First-principles data

crystal; space group; case; functional; remark; lattice thermal conductivity (LTC) at T = 200 K [W m⁻¹ K⁻¹]; lattice thermal conductivity (LTC) at T = 400 K [W m⁻¹ K⁻¹]; lattice thermal conductivity (LTC) at T = 600 K [W m⁻¹ K⁻¹]
ZnTe; F-43m; interstitial H, charge -1, no free-carrier scattering, 1e20 defects/cm³; r²SCAN + T-matrix and Boltzmann transport; "this method missed its lab check on dopants that give free carriers; the defect's scattering is probably a little low; rough, as an atom is too loosely held to be harmonic"; 9.26; 5.80; 4.19
GaInO4Zn; R3m; Pb incorporated on the Ga sublattice, ordered approximant, 1e20 defects/cc, each with charge +1, excl. free-carrier scattering, directional avg.; PBEsol (partly with r²SCAN force constants) + T-matrix and Boltzmann transport; "the same calculation in r2SCAN missed its lab check on dopants that give free carriers; the defect's scattering is probably a little low; the real, disordered material conducts heat much less well"; 27.0; 12.9; 8.61